{"formula": "Au5Ge", "sg": "R32", "xc": "MACE-MPA-0 (machine-learned potential)", "polycrystalline shear modulus in the Voigt-Reuss-Hill approximation [GPa]": 6.49, "Young's modulus (Voigt–Reuss–Hill average) [GPa]": 19.11, "c11 [GPa]": 132.2, "c12 [GPa]": 118.7, "c13 [GPa]": 105.2, "c33 [GPa]": 132.7}